Calculated properties

r2SCAN+rVV10 run on Sn2VO3(BO3) in P21 finished: density = 5.10 g/cm³, energy above competing phases = 77 meV/atom, cohesive energy = 5.67 eV/atom
r2SCAN+rVV10 run on Ta₂WO₇ in No. 13 finished: computed band gap = 0.5 eV
r2SCAN meta-GGA run on W3CrPt8 in Fmmm finished: net moment = 0.0 μB per atom
r2SCAN+rVV10 run on GeWTe₃ in No. 12 finished: net moment = 0.0 μB per atom
r2SCAN+U run on Lu₄Cu₄O₉ in No. 11 finished: volume = 14 Å³ per atom
r2SCAN+rVV10 run on Bi2SnO4 in P4mm finished: energy of formation = -1.3 eV per atom
r2SCAN meta-GGA run on CuMg2InTe4 in I-42m finished: energy of formation = -0.7 eV per atom
G0W0 with the Bethe-Salpeter equation (from r2SCAN) run on BaPdO2 in Pnma finished: computed optical gap by G0W0 and the Bethe-Salpeter equation = 2.01 eV, energy of the lowest direct exciton by G0W0 and the Bethe-Salpeter equation = 2.03 eV, binding energy of the lowest singlet exciton on G0W0's levels = 1.31 eV
r2SCAN meta-GGA run on V₄MnFe₂ in No. 12 finished: largest atomic moment = 2.79 μB, magnetisation = 0.00 T, size of the spin polarisation at Fermi level = 0.00 %
r2SCAN meta-GGA run on Al₃C₂ in No. 147 finished: energy of formation = -0.2 eV per atom
r2SCAN meta-GGA run on GdCo in No. 194 finished: energy of formation = -0.1 eV per atom
r2SCAN+D4 run on LaZn₃Bi₂Sb in No. 160 finished: net moment = 0.0 μB per atom
r2SCAN+U run on Co₂IrO₄ in No. 31 finished: computed band gap = 0.0 eV
r2SCAN meta-GGA run on W2RuSi3 in R-3m finished: volume = 13 Å³ per atom
DFT (PBEsol) run on Ti₄Cr₂AlC₅ in No. 194 finished: volume = 10 Å³ per atom
r2SCAN meta-GGA run on NiPd₁₁Tl₄H₃ in No. 123 finished: density = 12.69 g/cm³, energy above competing phases = 39 meV/atom, cohesive energy = 3.65 eV/atom, states at Fermi level = 0.20 per eV per atom
r2SCAN meta-GGA run on Cu₁₇Sn₁₆ in No. 187 finished: density = 8.18 g/cm³, cohesive energy = 3.57 eV/atom, states at Fermi level = 0.297 per eV per atom
r2SCAN+U run on Y3NiO6 in P2/m finished: volume = 13 Å³ per atom
r2SCAN+rVV10 run on Ca₃₈Mn₇Bi₁₅N₁₅ in No. 123, (0 0 1) surface finished: surface energy = 1.3 J/m²
r2SCAN+U run on Fe₂ScF₉ in No. 164 finished: volume = 15 Å³ per atom
r2SCAN meta-GGA run on Be₇BO₇N in No. 156 finished: shear modulus = 185 GPa, Young's modulus = 443 GPa
r2SCAN meta-GGA run on Nb₃VN₄ in No. 194, (101̄2) surface finished: surface energy = 2.5 J/m²
r2SCAN+rVV10 run on NiSnSb₂S₆ in No. 162 finished: largest atomic moment = 1.28 μB, magnetisation = 0.00 T, size of the spin polarisation at Fermi level = 0.00 %, lead of parallel spins over the best other order = -73 meV per magnetic atom
r2SCAN+rVV10 run on SrGa₂BiAs in No. 166 finished: density = 6.14 g/cm³, cohesive energy = 3.28 eV/atom, states at Fermi level = 0.018 per eV per atom
r2SCAN+U run on CaNiIn₂O₅ in No. 62 finished: density = 6.30 g/cm³, energy above competing phases = 39 meV/atom
r2SCAN meta-GGA run on Y₂Tc₂O₇ in No. 227 finished: energy of formation = -2.7 eV per atom
r2SCAN meta-GGA run on Ba₄Mn₂TaSbO₁₁F in No. 107, (1 0 1) surface finished: surface energy = 1.1 J/m²
r2SCAN meta-GGA run on Sr₃Y₂Sb₄ in No. 62 finished: energy of formation = -1.2 eV per atom
r2SCAN meta-GGA run on Mg₂Al₄ZrSiN₈ in No. 1 finished: volume = 11 Å³ per atom
r2SCAN meta-GGA run on MnCN₂ in No. 166 finished: energy of formation = -0.3 eV per atom
DFT (PBEsol) run on Ba₃NiPd₅ in No. 44 finished: shear modulus = 30 GPa, Young's modulus = 81 GPa
the RPA on a reaction (on r2SCAN's orbitals, with some energies from r2SCAN+rVV10) run on Sr₂PtGe in No. 38, reaction: uptake_N2 (remark: from its rivals) finished: energy given off on taking up N2 by the RPA = 2.11 eV per molecule